ordered Zr0.5Ti0.5S2 (No. 115) (external pressure of 6 GPa) was studied in RPBE, where its theoretical bandgap energy equals 0.29 eV.
Within HSE06@PBE, MgCdTe2 (P3m1) (+1.5% biaxial strain in the (0001) plane, other dimensions held) is found to have a theoretical bandgap energy of 2.00 eV.
TiPd3Si3Ge (Pm) was studied in DFT-PBEsol, where its theoretical bandgap energy equals 0.00 eV.
Within HSE06@PBE, LaYO3 (No. 156) (uniaxially strained by +2.4% along [1-100], zero transverse strain) is found to have a theoretical bandgap energy of 5.84 eV.